1. Ag2MnCr2S6 (C2/m), (010) surface, 10.2 Å film: WC (remark: doubtful: it includes the strain energy of another functional's geometry) surface energy 0.72 J/m²
2. BaPtGa3 (I4mm), (100) surface, 8.9 Å film: HSE06 (remark: doubtful: it includes the strain energy of another functional's geometry) surface energy 0.81 J/m²